First-principles data

- Tl3SeO4F (I4/mcm): HSE06@PBE theoretical Eg 4.1 eV
- GaAl2P2As (I4mm): PET-OMAD-S (machine-learned potential) mean atomic volume 17 A^3/atom
- Ba2CoZnO2S2 (P3m1), +3.6% biaxial strain in the (0001) plane: v2-sregTM magnetic moment 0.4 Bohr magnetons per atom
- PdNb2S6 (palladium niobium sulfide) (C2/m), -1% uniaxial deformation along [010]: r²SCAN+rVV10 electronic density of states near the Fermi level (within about 0.2 eV) 0.158 states/eV per atom
- Ba3IrO5 (barium iridium oxide) (Immm): r²SCAN electronic density of states near the Fermi level (within about 0.2 eV) 0.274 states/eV per atom
- La-Ni-Cu compound LaNiCu2 (R3m): PET-OMat-S (machine-learned potential) (remark: without LO-TO splitting) highest-frequency Γ mode without LO–TO splitting 234 cm^-1
- Zn3Sb2 (trizinc diantimonide) (R-3c): HSE (remark: doubtful: it includes the strain energy of another functional's geometry) relative energy vs. the C2/m polymorph 76.64 meV/atom
- MoNbSeTe3 (P-6m2), -2.25% uniaxial deformation along [1-100]: HSE theoretical Eg 0.0 eV